crystal; space group; system; functional; E_surf [J m⁻²]; observed
BaLa2Cr2TiO9; Cmmm; (110) surface, ending in half a plane of BaO over CrO2; r2SCAN+U; 1.52; -
Sr2Cu2ZnO2S2; I4/mmm; (001) surface, ending in half a plane of Cu over S; r²SCAN; 0.94; -
YNi2Si; Pnma; (010) surface, ending in Ni over YSi; r²SCAN; 1.69; -
schafarzikite-type MnSb2O4(110) slab; -; outermost layer O, subsurface Sb and O; r2SCAN+U; 0.31; -
Sc2NiSi2; C2/m; (001) surface, ending in Sc over Si; r²SCAN; 1.53; -
Ti5Se4; I4/m; (100) surface, ending in Se over Ti; r²SCAN; 0.70; -
CuMgAs(100) slab; P4/nmm, No. 129; outermost layer CuMgAs, subsurface CuMgAs; r²SCAN; 0.93; -
Tl2Zn(SO4)2·6H2O; P21/c; (100) surface, ending in O over O and TlH; r²SCAN; 0.21; -
FeTi2Si2(010) slab; C2/m, No. 12; outermost layer FeTi2Si2, subsurface FeTi2Si2; r²SCAN; 2.39; -
MoO2(NO3)2; P21/c; (001) surface, ending in O over N; r2SCAN+rVV10; 0.12; -
NbCu2NdSr2O8(116) slab; I4/mcm, No. 140; outermost layer a half layer of O, subsurface 2 O; r²SCAN; 0.98; -
Zn2CaAs2(0001) slab; P-3m1, No. 164; outermost layer Zn, subsurface As; r²SCAN; 0.51; -
MnTi2Hf(011) slab; Immm, No. 71; outermost layer a half layer of Hf, subsurface Ti; r²SCAN; 2.45; -
MoTaBa2O6(110) slab; Fm-3m, No. 225; outermost layer 2 O, subsurface Ba2TaMoO2; r2SCAN+U; 1.71; -
rock-salt BaTe; Fm-3m; (110) surface, ending in half a plane of BaTe over BaTe; r2SCAN+rVV10; 0.56; -
hexagonal tantalum diboride(10-11) slab; -; outermost layer B, subsurface Ta; r²SCAN; 1.51; -
HfZr3O; Pm-3m; (111) surface, ending in half a plane of O over HfZr3; r²SCAN; 1.87; -
CuY2O4(111) slab; Cmce, No. 64; outermost layer a half layer of O, subsurface 2 Y; r²SCAN; 1.27; -
stannite-type ZnCu2SiTe4(001) slab; -; outermost layer a half layer of Cu, subsurface 2 Te; r2SCAN+rVV10; 0.52; -
Cu2BaP4(133) slab; Fddd, No. 70; outermost layer CuP2, subsurface P; r²SCAN; 0.64; -
CoFeB(111) slab; Fmmm, No. 69; outermost layer Co, subsurface B; r²SCAN; 2.68; -
wurtzite zinc selenide(11-20) slab; -; outermost layer ZnSe, subsurface ZnSe; r²SCAN; 0.37; ZnSe (F-43m): surface energy 0.6 J/m² ((110) face, fracture energy, fracture experiments)
rock-salt YN; Fm-3m; (110) surface, ending in half a plane of YN over YN; r²SCAN; 1.74; -
Fe7Al12; P-1; (10-1) surface, ending in Al over Al, FeAl2, Al, Fe5Al2, Al, FeAl2, Al, Al, Al and FeAl3; r²SCAN; 1.74; -